Computed values

Crystal & Symmetry & Functional & Electronic permittivity in HSE06 \\
\hline
orthorhombic SrCoN & #63 & HSE06, on the structure from r2SCAN & 8.00 \\